DFT results

Q: What does DFT (r2SCAN) give for Al2In3PSb4 in R3m (under biaxial strain of +2% in the (0001) plane)?
A: The energy relative to the unstrained cell is 8.153 meV/atom and the mean in-plane stress, positive in tension is 2.051 GPa.

Q: What does DFT-PBEsol give for chalcopyrite ZnGeAs2 in I-42d?
A: The lowest optical phonon at the zone centre (negative if imaginary) is 65.95 cm⁻¹.

Q: What does HSE06+BSE give for NbSc2KO6 in R3 (in the KLu2NbO6 lattice)?
A: The binding energy of the lowest direct exciton is 0.896 eV, the energy of the lowest bright exciton is 4.276 eV and the refractive index at 589 nm with excitons is 2.183.

Task: estimate the PET-OMAD-S (machine-learned potential) result for La3PSeS in C2.
Answer: highest zone-centre vibration of the computed cell 257.7 cm⁻¹ and energy of mixing from La3PSe2 and La3PS2 in the Immm structure 0.840 meV/atom

Q: What does DFT-PBEsol give for Mn4SSeTe2 in R3m (in the Zn4SSeTe2 lattice)?
A: The density of states within about 0.2 eV of the Fermi level is 0.725 states/eV per atom, the spin polarisation near the Fermi level is -32.53 % and the largest spin moment on one atom is 3.938 μB.

Q: What does AM05 give for Mo3Sn in P4/mmm?
A: The lowest optical phonon at the zone centre (negative if imaginary) is -64.52 cm⁻¹.

Q: What does SCAN+rVV10 give for Hf2SSe2Te in P3m1?
A: The volume is 26 Å³ per atom.

Task: estimate the hybrid DFT (HSE06) result for Ta2W4Mo in R-3m.
Answer: elastic constant C33 416.0 GPa, elastic constant C44 157.5 GPa, Poisson's ratio (Hill average) 0.298, longitudinal speed of sound in a polycrystal 5.188 km/s, transverse speed of sound in a polycrystal 2.783 km/s and elastic Debye temperature 365.0 K

Task: estimate the DFT-PBEsol result for Au8WHf in Cmmm.
Answer: density of states within about 0.2 eV of the Fermi level 0.516 states/eV per atom, shear modulus (Hill average) 44.08 GPa, Young's modulus (Hill average) 122.3 GPa, Poisson's ratio (Hill average) 0.388, longitudinal speed of sound in a polycrystal 3.571 km/s and transverse speed of sound in a polycrystal 1.530 km/s

Task: estimate the vdW-DF3-opt2 result for MoInO4F in C2/m (at a pressure of 1.5 GPa).
Answer: theoretical smallest direct gap 3.679 eV

Q: What does DFT-PBEsol give for Al3P2As in I-4m2?
A: The hole mass (harmonic mean over directions) is 0.304 m_e, the shear modulus (Hill average) is 43.31 GPa, the Young's modulus (Hill average) is 110.5 GPa, the elastic constant C11 is 148.5 GPa and the elastic constant C12 is 35.29 GPa.

Task: estimate the DD-RSH-CAM+SOC result for SnScAgO4 in I-4.
Answer: theoretical band gap 4.8 eV